Simulation summary

Compound; Case; Functional; Remark; Initial-state O 1s binding-energy shift (relative to its element's mean in the defect-free film) [eV]; Initial-state O 1s binding-energy shift (relative to the same atom without the defect) [eV]
In-Ga-Zn oxide (amorphous, 1:2:1 metal atomic ratio); "O atom (bonded to 1 In, 1 Ga and 1 Zn; 2.68 Å from the defect) at an O vacancy (charge +2; the missing O was bonded to 1 In, 1 Ga and 1 Zn; nearest metals In at 2.1 Å, Zn at 2.3 Å, Ga at 2.6 Å, Ga at 3.7 Å and Ga at 3.9 Å)"; r²SCAN; "not checked against measurements; a learned potential made the glass; without the cell's charged background, about 0.2 eV higher per unit of positive charge; with the core hole its sign may differ"; -0.28; 0.27
amorphous In-Zn-O with In:Zn = 5:1; "O atom (bonded to 2 In and 2 Zn; 3.95 Å from the defect) at interstitial H (charge +1; as a hydroxyl; nearest metals In at 2.6 Å, In at 2.6 Å, In at 2.6 Å, In at 2.8 Å and Zn at 2.8 Å)"; r²SCAN; "not checked against measurements; a learned potential made the glass; includes a lasting rearrangement of the glass; without the cell's charged background, about 0.2 eV higher per unit of positive charge; with the core hole its sign may differ"; 0.33; 0.05
In-Ga-Zn oxide (amorphous, 3:1:1 metal atomic ratio); "O atom (bonded to 3 In and 1 Zn; 2.38 Å from the defect) at an O vacancy (charge +2; the missing O was bonded to 2 In and 1 Ga; nearest metals Ga at 1.7 Å, In at 2.1 Å, In at 2.3 Å, In at 3.2 Å and Ga at 3.3 Å)"; r²SCAN; "not checked against measurements; a learned potential made the glass; without the cell's charged background, about 0.2 eV higher per unit of positive charge; with the core hole its sign may differ"; 0.71; 0.46
amorphous In-Ga oxide (In:Ga = 3:1); "O atom (bonded to 3 In; 2.44 Å from the defect) at an O vacancy holding two H (charge +2; as one H on metal and a hydroxyl; the missing O was bonded to 3 In and 1 Ga; nearest metals Ga at 2.0 Å, In at 2.1 Å, In at 2.2 Å, In at 2.4 Å and In at 3.6 Å)"; r²SCAN; "not checked against measurements; a learned potential made the glass; without the cell's charged background, about 0.2 eV higher per unit of positive charge; with the core hole its sign may differ"; -0.06; 0.33
amorphous In-Ga-Zn oxide (In:Ga:Zn = 5:1:6); "O atom (neighbours Zn at 1.88 Å (which has 4 O), Zn at 1.95 Å (4 O), In at 2.14 Å (4 O); 2.34 Å from the defect) at an O vacancy with one H 2.6 Å away (charge -1; as H on metal; the missing O was bonded to 2 In and 2 Zn; the metals nearest to the vacant site are In at 1.6 Å, In at 1.9 Å, Zn at 2.6 Å, Zn at 2.7 Å and Zn at 2.9 Å)"; r²SCAN; "not checked against measurements; a learned potential made the glass; it may ionize in a larger cell; metals trap two of the electrons, and in HSE06 such forms are almost never as stable as charge +1; without the cell's charged background, about 0.2 eV higher per unit of positive charge; with the core hole its sign may differ"; -0.58; -1.01
In-Ga-Zn oxide (amorphous, 10:1:1 metal atomic ratio); "O atom (bonded to 3 In; 2.88 Å from the defect) at interstitial H (charge -1; as H on metal; nearest metals In at 1.9 Å, In at 2.1 Å, Ga at 2.3 Å, Ga at 2.6 Å and In at 2.8 Å)"; r²SCAN; "not checked against measurements; a learned potential made the glass; usually not the lowest form at this charge; without the cell's charged background, about 0.2 eV higher per unit of positive charge; with the core hole its sign may differ"; -0.35; 0.05
amorphous In-Ga-Zn oxide (In:Ga:Zn = 1:4:1); "O atom (bonded to 2 In, 1 Ga and 1 Zn; to 1 In, 1 Ga and 1 Zn without the defect; 2.54 Å from the defect) at an O vacancy with one H 2.0 Å away (charge -1; as H on metal; the missing O was bonded to 1 In and 2 Ga; the metals nearest to the vacant site are Ga at 1.5 Å, In at 1.6 Å, Ga at 2.3 Å, Ga at 3.3 Å and Zn at 3.6 Å)"; r²SCAN; "not checked against measurements; a learned potential made the glass; metals trap two of the electrons, and in HSE06 such forms are almost never as stable as charge +1; without the cell's charged background, about 0.2 eV higher per unit of positive charge; with the core hole its sign may differ"; -0.12; 0.04
amorphous In-Zn oxide (In:Zn = 1:1); "O atom (bonded to 1 In and 3 Zn; to 1 In and 2 Zn without the defect; 3.88 Å from the defect) at interstitial H (charge -1; as a hydroxyl; nearest metals Zn at 2.3 Å, In at 2.5 Å, Zn at 2.5 Å, Zn at 2.7 Å and In at 3.0 Å)"; r²SCAN; "not checked against measurements; a learned potential made the glass; it may ionize in a larger cell; metals trap two of the electrons, and in HSE06 such forms are almost never as stable as charge +1; includes a lasting rearrangement of the glass; without the cell's charged background, about 0.2 eV higher per unit of positive charge; with the core hole its sign may differ"; -0.26; 0.10
amorphous InGaZnO4; "O atom (of a hydroxyl; neighbours In at 2.15 Å (which has 5 O), In at 2.20 Å (6 O); H at 0.983 Å; 0.98 Å from the defect) at an O vacancy holding two H (charge 0; as one H on metal and a hydroxyl; the missing O was bonded to 3 In; nearest metals In at 2.0 Å, In at 2.2 Å, In at 2.3 Å, Zn at 3.0 Å and In at 3.2 Å)"; r²SCAN; "not checked against measurements; a learned potential made the glass; includes a lasting rearrangement of the glass; with the core hole its sign may differ"; 0.43; 0.63
amorphous Ga2O3; "O atom (bonded to 3 Ga; 3.43 Å from the defect) at an O vacancy (charge +2; the missing O was bonded to 3 Ga; nearest metals Ga at 1.7 Å, Ga at 2.0 Å, Ga at 2.8 Å, Ga at 3.3 Å and Ga at 3.3 Å)"; r²SCAN; "not checked against measurements; a learned potential made the glass; includes a lasting rearrangement of the glass; without the cell's charged background, about 0.2 eV higher per unit of positive charge; with the core hole its sign may differ"; 0.44; 0.07
amorphous In₂O₃ (a-In₂O₃); "O atom (bonded to 4 In; 3.10 Å from the defect) at interstitial H (charge +1; as a hydroxyl; nearest metals In at 2.6 Å, In at 2.6 Å, In at 2.6 Å, In at 2.7 Å and In at 2.8 Å)"; r²SCAN; "not checked against measurements; a learned potential made the glass; without the cell's charged background, about 0.2 eV higher per unit of positive charge; with the core hole its sign may differ"; 0.27; 0.29
amorphous Ga-Zn-O with Ga:Zn = 1:5; "O atom (bonded to 4 Zn; 2.64 Å from the defect) at an O vacancy holding one H (charge -1; as H on metal; the missing O was bonded to 2 Ga and 1 Zn; nearest metals Ga at 1.4 Å, Ga at 1.6 Å, Zn at 1.7 Å, Zn at 3.2 Å and Zn at 3.3 Å)"; r²SCAN; "not checked against measurements; a learned potential made the glass; it may ionize in a larger cell; metals trap two of the electrons, and in HSE06 such forms are almost never as stable as charge +1; without the cell's charged background, about 0.2 eV higher per unit of positive charge; with the core hole its sign may differ"; -0.19; -0.25